crystal	space group	method	lattice thermal conductivity along a at 300 K by the Boltzmann equation in HSE06 [W/(m K)]	lattice thermal conductivity along b at 300 K by the Boltzmann equation in HSE06 [W/(m K)]	lattice thermal conductivity along c at 300 K by the Boltzmann equation in HSE06 [W/(m K)]	free path beyond which half of the heat is carried at 300 K by the Boltzmann equation in HSE06 [nm]	mean lattice thermal conductivity with one isotope of each element at 300 K by the Boltzmann equation in HSE06 [W/(m K)]	share of the heat-carrying phonons' scattering that is by four-phonon collisions at 300 K by the Boltzmann equation in HSE06 [%]
Al2(CN2)3	R-3c	DFT-HSE06	11.71	11.71	17.02	27.7	13.49	14.2